Computed values

Crystal  Space group  System  Theory  Calculated E_g [eV]
Ba2CaGa2P4  C2/m  -  TASK  0.93
orthorhombic AgHgSI  P212121  -  GW (G0W0 from PBE)  2.55
V2Ru  -  film, in (0001) orientation,, about 13 Å thick ({111} on the underlying cubic axes)  HISS  0.00
monoclinic Sr2In2O5  C2/m  -  HSE  3.07